Simulation summary

PbSi2O6 [P-31m]; r²SCAN+rVV10; ρ 6.88 g cm⁻³; energy above the convex hull of competing phases 34 meV atom⁻¹; cohesive energy 5.66 eV atom⁻¹
ThCO [No. 12]; r²SCAN+D4; ρ 9.42 g cm⁻³; energy above the convex hull of competing phases 107 meV atom⁻¹; electronic density of states at the Fermi level N(EF) 0.26 per eV per atom
EuSn₂Sb₂ [No. 164]; r²SCAN+rVV10; ρ 6.33 g cm⁻³; energy above the convex hull of competing phases 83 meV atom⁻¹; cohesive energy 3.43 eV atom⁻¹; electronic density of states at the Fermi level N(EF) 0.10 per eV per atom
Dy₅Pd₂Pb [No. 140]; r2SCAN; ρ 9.96 g cm⁻³; energy above the convex hull of competing phases 21 meV atom⁻¹; electronic density of states at the Fermi level N(EF) 0.91 per eV per atom
SrCaH3(BH4) [P21/c]; r2SCAN; ρ 2.21 g cm⁻³; energy above the convex hull of competing phases 10 meV atom⁻¹; cohesive energy 3.17 eV atom⁻¹
TiP₄ [No. 15]; r2SCAN; ρ 3.29 g cm⁻³; cohesive energy 4.13 eV atom⁻¹; electronic density of states at the Fermi level N(EF) 0.36 per eV per atom
Cu₂ZnHfTe₄ [No. 121]; r²SCAN+D4; ρ 6.48 g cm⁻³
wurtzite GaP [P63mc]; r²SCAN+rVV10; ρ 4.16 g cm⁻³; energy above the convex hull of competing phases 10 meV atom⁻¹; cohesive energy 3.79 eV atom⁻¹; vs expt.: GaP (F-43m): cohesive energy 165.8 kcal/mol; GaP (zincblende, F-43m): density 4.13 g/cm³ (300 K)
KZr₃Se₄ [No. 187]; r2SCAN; ρ 5.83 g cm⁻³; energy above the convex hull of competing phases 41 meV atom⁻¹; cohesive energy 5.03 eV atom⁻¹; electronic density of states at the Fermi level N(EF) 0.49 per eV per atom
GaAlSiO5 [P-1]; PBEsol; ρ 4.40 g cm⁻³
HgSO4 [Pmn21]; r²SCAN+rVV10; ρ 6.53 g cm⁻³; energy above the convex hull of competing phases -80 meV atom⁻¹; cohesive energy 3.73 eV atom⁻¹; vs expt.: density 6.47 g/cm³
Os [P63/mmc]; PBE; ρ 22.13 g cm⁻³; energy above the convex hull of competing phases 1 meV atom⁻¹; cohesive energy 8.41 eV atom⁻¹; electronic density of states at the Fermi level N(EF) 0.62 per eV per atom; vs expt.: density 22.5 g/cm³ (hcp, 293 K), cohesive energy 8.12 eV per atom (heat of sublimation at 298 K)